CH₃OH* dissociation into CH₃* and OH* on Ir(111) with 2.9 preadsorbed PF₃ per nm², 1.03 nm² surface supercell by RPBE//rev-vdW-DF2 (remark: not checked against measurements) -> energy of reaction with all species adsorbed separately 0.16 eV
step in which adsorbed AlI₃ and adsorbed NiCl₂ react to give adsorbed AlClI₃ and adsorbed NiCl on Al-terminated Ni₂Al₃(10-11) by rev-vdW-DF2 (remark: this method puts whole depositions too far uphill; an adsorbate has partly split) -> energy of reaction with all species adsorbed separately 0.28 eV
hydroxylated α-cristobalite SiO₂(101) with 4.9 single silanols per nm², reaction O-VO(OiPr)2* + O → O-VO(OiPr)(OCMe2)* + OH (hydrogen abstraction by a radical; following O-H* + VO(OiPr)3 → O-VO(OiPr)2* + iPrOH; the grafted V is bonded to one O of the surface), surface cell area 1.63 nm² by HSE06-D3(BJ)//r²SCAN+rVV10 (remark: not checked against measurements) -> reaction energy from separated reactants to separated products -1.65 eV
(0001) surface of α-Al₂O₃, hydroxylated with 15.3 bridging OH per nm², reaction O-H* + (O)2TaCl3* → (O)3TaCl2* + HCl (later ligand exchange; following O-H* + TaCl5 → O-TaCl4* + HCl and then O-H* + O-TaCl4* → (O)2TaCl3* + HCl; the grafted Ta is bonded to two O and one OH of the surface), 1.37 nm² surface cell by r²SCAN+rVV10 (remark: not checked against measurements) -> reaction energy ΔE with the products at infinite separation 1.54 eV, reaction energy to the adsorbed products, before desorption 0.99 eV, desorption energy E_des of the gaseous product 0.56 eV
silicon (100) surface in the 2×1 reconstruction with one hydrogen atom at each end of every dimer, etch step (*Si)2(*SiH)SiH + F2(g) → (*Si)2SiHF + *SiHF (F2 breaking the Si-Si dimer bond; biaxially strained by -2%), 1.14 nm² supercell by HSE06-D3(BJ)//r²SCAN+rVV10 with a ωB97M-V cluster correction (remark: not checked against measurements; the molecule's second half may instead land elsewhere or escape) -> reaction energy from separated reactants to product -7.92 eV
SiH₃N(C(CH₃)(NCH₃))(CH₃)* → SiH₂N(C(CH₃)(NCH₃))(CH₃)* + H* step on ScSi(010) (Sc/Si termination, axes c < a < b) by optB88-vdW//rev-vdW-DF2 (remark: not checked against measurements) -> energy of reaction with all species adsorbed separately -0.20 eV
CO dissociation (CO* → C* + O*) on Ru(0001) with atomic fluorine preadsorbed at 11.8 nm⁻², 1.02 nm² surface supercell by r²SCAN+rVV10//rev-vdW-DF2 (remark: not checked against measurements) -> energy of reaction with all species adsorbed separately 1.62 eV
a-ZnSnO₃, reaction Sn-O + H2O → Sn-OH + H-O of one molecule with one Sn-O bond, mean of representative bonds, n = 2 by r²SCAN+rVV10 (remark: this method missed its lab check on reaction energies; a learned potential made the glass; the search is unsure in glasses with a metal; many such bonds gave no path; at some sites the attacked bond doesn't fully break) -> ΔE_rxn (vs. free molecule + empty glass, negative = favourable) 0.85 eV
dissociation of adsorbed CNH into CN* and H* on Al-terminated ZrAl₃(110) (D0₂₃ structure) by optB88-vdW//rev-vdW-DF2 (remark: not checked against measurements) -> energy of reaction with all species adsorbed separately -0.37 eV
the reaction MoCp2Cl* + AlH3Cl* → MoHCp2Cl* + AlH2Cl* on Mo(110) by r²SCAN+rVV10//rev-vdW-DF2 (remark: this method puts whole depositions too far uphill; an adsorbate's ring lies on the surface, and has nearly left its metal; a bond is so stretched that an adsorbate may be little more than its pieces) -> energy of reaction with all species adsorbed separately -0.52 eV
step in which adsorbed Ru(CH₃)Cl(CO)₃ and adsorbed H react to give adsorbed RuCl(CO)₃ and adsorbed CH₄ on Al/Ru-terminated RuAl(110) by rev-vdW-DF2 (remark: this method puts whole depositions too far uphill) -> energy of reaction with all species adsorbed separately 0.09 eV
surface reaction Hf(CH₃O)(ads) + H(ads) → Hf(ads) + CH₃OH(ads) on Hf/N-terminated HfN(100) by r²SCAN+rVV10//rev-vdW-DF2 (remark: this method puts whole depositions too far uphill) -> energy of reaction with all species adsorbed separately 2.49 eV